DFT results

MnIrO4 in Pmc21 was studied in r²SCAN+D3(BJ) (remark: doubtful), where its atomic volume equals 11.2 Å³/atom.